DFT results

Formula  Symmetry  System  Method  Remark  Result
monoclinic Mg6V4As2O21  C2/m  -  DFT-r2SCAN  -  energy of formation -2.53 eV per atom
orthorhombic ZnSb2O3Cl2  Pnma  -  r2SCAN+D4  -  density 4.64 g/cm³; energy above competing phases -23 meV/atom
hexagonal Ba2AlSi3  P-6m2  -  DFT-r2SCAN  -  computed band gap 0.00 eV
cubic Co3Si7  Im-3m  treated as non-magnetic  DFT-r2SCAN  -  density 5.01 g/cm³; cohesive energy 4.92 eV/atom
Hf3Rh3Ge2As  P-62m  -  DFT-r2SCAN  -  net moment 0.00 μB per atom
rhombohedral Pd3Sn2Se2  R-3m  wavelength: 633, thickness: 10  PBEsol, from the optical spectrum  -  plasma energy of the free electrons 3.02 eV
tetragonal CaSiN2  I-42d  -  DFT-r2SCAN  -  net moment 0.00 μB per atom
monoclinic K2AgAuTe2  P2/m  -  r2SCAN, of the electrons alone, at long wavelengths  -  birefringence 0.962; refractive index 2.459
AgCuI2  P4/nmm  -  r2SCAN, averaged at 300 K  -  mean hole mass 1.34 mₑ
trigonal HgBr2  P-3m1  -  r2SCAN+rVV10  -  density-of-states mass of the electrons 0.26 mₑ; electron mass in the lightest direction 0.27 mₑ; electron mass in the heaviest direction 0.27 mₑ; electrons' distance to the next band at their edge 3.63 eV; density-of-states mass of the holes 4.38 mₑ; hole mass in the lightest direction 0.92 mₑ
tetragonal LaPt2BeSi  I4mm  -  DFT-r2SCAN  -  volume 17.5 Å³ per atom
hexagonal Pm3AgSnS7  P6_3  -  DFT-r2SCAN  4f moments left out  net moment 0.00 μB per atom